DFT results

Pt substituting for Zn (Pt_Zn) in kesterite Cu₂ZnGeTe₄ (1 in every 4 substituted) was studied in r2SCAN, where its calculated electronic gap between occupied and empty levels equals 0.000 eV.